Simulation summary

cubic Al4NiCo3 (Im-3m, #229) | DFT-PBE | density of states within about 0.4 eV of the Fermi energy 0.514 states/eV per atom | spin polarisation in the vicinity of the Fermi level 16.44 % | largest single-site spin moment (m_max) 0.272 μB
monoclinic PdPtTe2S2 (Pm, #6), Br-on-S substitution (Br_S) (next to 2 Pd and 1 Pt), 1-in-8 replacement | r2SCAN+D3(BJ) | density of states within about 0.4 eV of the Fermi energy 0.366 states/eV per atom
TiNbLi2 (P4/mmm) | DFT-PBEsol | density of states within about 0.4 eV of the Fermi energy 0.764 states/eV per atom | frequency of the highest optical mode at Γ in the computed cell 476.0 1/cm
rhombohedral CuGaInO4 (R3m, #160) | DFT-r2SCAN (remark: doubtful) | density of states within about 0.4 eV of the Fermi energy 0.167 states/eV per atom | spin polarisation in the vicinity of the Fermi level -88.09 %
ordered NbS0.5Te0.5Se, 2D sheet | r2SCAN+rVV10 | density of states within about 0.4 eV of the Fermi energy 0.610 states/eV per atom
monoclinic Al3Cu (C2/m, #12), neutral Cu-on-Al antisite defect (Cu_Al) (next to 9 Al and 3 Cu), calculated in a cell of 48 atoms | DFT-r2SCAN | density of states within about 0.4 eV of the Fermi energy 0.327 states/eV per atom
Nb3Sb (P42/mmc), Ti substituting for Nb (site 2 of 2), under -1.6% of biaxial strain in the (001) plane, 16.7% Ti | LAK (remark: doubtful) | density of states within about 0.4 eV of the Fermi energy 0.699 states/eV per atom
tetragonal ordered Hf0.5Zr0.5V2H4 (I-4, #82) | BLYP | density of states within about 0.4 eV of the Fermi energy 0.528 states/eV per atom | mixing energy relative to HfV2H4 and ZrV2H4 in the I41/a structure -0.425 meV per atom